amorphous 1:3:2 indium-gallium-zinc oxide, nearest metal to an H on metal at an O vacancy holding one H (charge -1; with two electrons trapped on metals) by HSE06 ΔSCF on r2SCAN geometries (remark: not checked against measurements; a learned potential made the glass; some sites may ionize in a larger cell; some sites aren't minima in HSE06; some sites include a lasting rearrangement of the glass; most sites are probably less stable than at charge +1) -> 1σ scatter in ΔEB(Zn 2p) over 6 sites where the atom is Zn 0.24 eV
gas-phase dissociative ionization e⁻ + ZnCl2(thf) → ZnCl2 + THF⁺ + 2 e⁻, thf: tetrahydrofuran by B2GP-PLYP-D3(BJ)//ωB97X-D3(BJ) (remark: not checked against measurements) -> thermochemical threshold Eth(0 K) 10.17 eV
S substituting for Ti at the coincidence interface of C54 TiSi2(001) with two sheets of graphene, one solute atom per 0.59 nm², matched at 1:4 surface cells, rotated by 0.1°, graphene strained by -2.8% and -3.4%, with a the shortest axis and c the longest by r2SCAN+rVV10 (remark: not checked against measurements; an idealized interface, with no sites tried inside the graphene) -> E_seg^FS, substitutional solute from bulk TiSi2 to the TiSi2 fracture surface (negative = bound) -4.96 eV
2×1-reconstructed Si(100) slab with both atoms of every dimer singly H-terminated, Al atom (in C4H10Al; bonded to 2 C, and to Si of the surface) of the adsorbed product of the step Si-H* + AlEt3 → Si-AlEt2* + C2H6, coverage 0.85 per nm² by HSE06 ΔSCF on r2SCAN+rVV10 geometries (remark: not checked against measurements; the product may have lower forms) -> ΔEB(Al 2p3/2) vs. gas-phase Al(C2H5)3 (Al bonded to 3 C) -1.00 eV
tetragonal (P42/nmc) Hf0.5Zr0.5O2 with Al on 6.25% of the cation sites and compensating vacancies on 1.56% of the O sites, stress-free, one quasi-random Hf15Zr15Al2O63 cell by r2SCAN (remark: the same calculation in r2SCAN+rVV10 missed its lab check; the tetragonal cell is distorted, and is tetragonal only on average; the cell is held, and may deform if free; linear only in small fields; functionals disagree widely; the atoms moved further after the cell was relaxed, which leaves some stress) -> mean static dielectric constant at fixed strain 44.7, lowest principal clamped static permittivity ε^S 18.7, ε2^S (static, ε1^S ≤ ε2^S ≤ ε3^S, principal values) 32.5, maximum principal value of the clamped static dielectric tensor (constant strain) 82.8
Al(C2H5)F* → AlF* + C2H5* on Al-terminated RuAl(100) by rev-vdW-DF2 (remark: this method puts whole depositions too far uphill) -> surface reaction energy ΔE, each adsorbate in its own cell 0.34 eV
monoclinic hafnium oxide, C-for-O substitution (C(O)), on the O site with 3 Hf neighbours at a mean 2.08 Å, net spin 1 μB at charge +1 and 0 μB at charge 0, in a metastable form at charge 0 by r2SCAN (remark: it has rearranged away from the named sites; one charge is never the lowest (negative U); the carrier changes its orbital on the way; the host also self-traps holes; from an extrapolated curve; such barriers missed their lab check, and real ones can be far lower) -> classical hole-capture energy barrier from the crossing of the configuration-coordinate curves, initial charge 0 0.43 eV
zircon-type hafnium silicate, Cl interstitial (Cl(i)) by r2SCAN (remark: this charge state isn't settled) -> nearest-neighbour distance dNN of Cl (neighbour: O), charge +4 1.52 angstrom, nearest-neighbour distance dNN of Cl (neighbour: O), charge +1 1.84 angstrom, nearest-neighbour distance dNN of Cl (neighbour: O), charge 0 2.10 angstrom, nearest-neighbour distance dNN of Cl (neighbour: Si), charge -1 2.22 angstrom
low-density a-InGaZnO4 model with ρ = 4.75 g·cm⁻³, O atom (bonded to 1 In and 2 Ga; to 1 In, 2 Ga and 1 Zn without the defect; 2.89 Å from the defect) at an O vacancy (charge +2; the missing O was bonded to 2 Ga and 1 Zn; nearest metals Ga at 2.5 Å, Ga at 2.9 Å, Zn at 3.0 Å, Ga at 3.6 Å and In at 3.8 Å) by LAK on r2SCAN geometries (remark: such values missed their lab check; a learned potential made the glass) -> C_Q(¹⁷O) -3.57 MHz
rutile tin dioxide (#136), vacancy on the O sublattice, neutral, 1e20 defects/cm³, averaged over directions by r2SCAN + T-matrix and Boltzmann transport (remark: this method missed its lab check; a lower structure may have been missed; this charge state may not be the stable one) -> 200 K lattice thermal conductivity 39.4 W/mK, 400 K lattice thermal conductivity 22.2 W/mK, 600 K lattice thermal conductivity 15.6 W/mK
amorphous Ta2O5 with 4.7 OH per nm², reaction Mo(C6H6)2 → Mo(C6H6)* + C6H6, 1.27 nm² cell by HSE06-D3(BJ)//r2SCAN+rVV10 (remark: not checked against measurements; a structure isn't fully relaxed; one patch of a glass that a learned potential made; the slab has a lower form) -> ΔE, separated reactants → separated products 1.65 eV, reaction energy from the separated reactants to the separated products, with the surface annealed 1.16 eV
Ir(111)-(2×2) with 0.25 ML of O in fcc sites, Cl atom (bonded to Si, and to Ir of the surface; one of 2 alike) of intact adsorbed SiHCl3, coverage 0.98 per nm² by r2SCAN ΔSCF on r2SCAN+rVV10 geometries (remark: not checked against measurements; partly dissociated, with a bond stretched by over 18%; at best metastable, as a reacted form is lower) -> Cl 2p3/2 binding energy shift relative to Cl bonded to Si in gas-phase SiHCl3 (work function of the adsorbate-free surface added) -2.86 eV, initial-state Cl 2p3/2 chemical shift referenced to Si-bonded Cl in the free SiHCl3 molecule, after adding the surface's pre-adsorption work function 0.31 eV, Cl 2p3/2 final-state shift (screening part only) vs. Si-bonded Cl in SiHCl3(g), after adding the adsorbate-free surface work function -3.17 eV
gas-phase dissociative ionization e⁻ + AlMe2(StBu) → AlMe(StBu)⁺ + CH3 + 2 e⁻ by r2SCAN-D4//ωB97X-D3(BJ) (remark: not checked against measurements) -> thermochemical threshold Eth(0 K) 9.26 eV
single Sc atom on freestanding graphene with a divacancy whose 4 edge carbons each bind a single H by RPBE on r2SCAN+rVV10 geometries (remark: not checked against measurements; leaving the opening costs more) -> through-plane migration barrier across the sheet from the landing site 0.63 eV, ΔE‡ for passage through the sheet from the most stable site 0.84 eV
the gas-phase reaction V(OiPr)4 → VH(OiPr)3 + Me2CO by ωB97M-V//PBE0-D3(BJ) (remark: not checked against measurements; the saddle lies below the separated products) -> ΔH‡ (298 K), one step 174.5 kJ/mol, single-step barrier height in Gibbs free energy at 298 K and 1 bar 173 kJ/mol, single-step barrier height in Gibbs free energy at 500 K and 1 bar 171 kJ/mol, single-step barrier height in Gibbs free energy at 700 K and 1 bar 170 kJ/mol
gas-phase dissociative ionization e⁻ + Ta(NEt)F3 → Ta(NEt)F2⁺ + F + 2 e⁻ by ωB97M-V//ωB97X-D3(BJ) (remark: not checked against measurements) -> thermochemical threshold Eth(0 K) 14.45 eV